formula, symmetry, method, remark, result
FeN, I4/mmm, LDA, -, density of states within about 0.4 eV of the Fermi level 1.246 states/eV per atom; largest spin moment on one atom 1.490 μB
CdZr2N, R3m, optB86b-vdW, doubtful: it includes the strain energy of another functional's geometry, energy of formation -1.07 eV/atom
YAgS2, P2/m, TASK, doubtful, mean electron mass 0.82 m_e
MoGeAs, P3_212, HSE, -, volume 15.4 Å³/atom
NiO2F2, P-1, HISS, -, computed band gap 2.63 eV
InMgF3, Pm-3m, evGW@r²SCAN, -, computed smallest direct gap 5.840 eV
CN, Pnnm, GGA-PBEsol, -, lowest optical phonon at the zone centre (negative if imaginary) 288.6 cm⁻¹
Hf2ZnNi3Al2, P-4m2, GGA-PBEsol, -, phonon-limited resistivity at 300 K 43.0 μΩ cm